First-principles data

AlCuBaSi2 in I-4m2, uniaxial [001] strain of -0.8% by HSE06 (remark: without LO-TO splitting) => highest zone-center phonon 379 cm⁻¹
Ni3Zr5 in P4/mmm, cell parameters taken from Ti5Ni3 by r²SCAN (remark: without LO-TO splitting) => highest zone-center phonon 293 cm⁻¹
Mn5Pt in Cmmm by PET-OMat-S (machine-learned potential) (remark: without LO-TO splitting) => highest zone-center phonon 235 cm⁻¹
InGaNBi in P3m1 by HSE06 (remark: without LO-TO splitting) => highest zone-center phonon 587 cm⁻¹
AlRhIrMg in F-43m by PBEsol (remark: without LO-TO splitting) => highest zone-center phonon 357 cm⁻¹
CdZnGeSe4 in I-4 by PBEsol (remark: without LO-TO splitting) => highest zone-center phonon 275 cm⁻¹
Zn5Mg3S5Se3 in P3m1 by PET-OMat-S+D3(BJ) (machine-learned potential) (remark: without LO-TO splitting) => highest zone-center phonon 403 cm⁻¹
W3Nb2TaC3 in P3m1 by PBEsol (remark: without LO-TO splitting) => highest zone-center phonon 679 cm⁻¹